DFT results

With HSE06 hybrid DFT, we obtain for a vacant strontium site (VSr) in Sr2Hf3O8 (space group C2/m, No. 12) a (−/2−) double acceptor level above the valence band of 1.25 eV and a (−/2−) double acceptor level below the conduction band of 4.70 eV.